{"formula": "Ba₂CrS₂Br₂", "sg": "I4/mmm, tetragonal", "xc": "r2SCAN+rVV10", "magnetization M [Bohr magnetons per atom]": 0.00}
{"formula": "Sr₂PdO₃", "sg": "Immm, orthorhombic", "xc": "hybrid DFT (HSE06)", "formation energy per atom [eV/atom]": -2.13}
{"formula": "Ni₂UO₆", "sg": "C2/m, monoclinic", "xc": "r2SCAN+U", "largest site-resolved magnetic moment [μB]": 1.00, "magnetisation μ0M [T]": 0.24}
{"formula": "KLi₂FeF₆", "sg": "R3, rhombohedral", "xc": "r2SCAN+U", "mean atomic volume [Å³ per atom]": 12.3}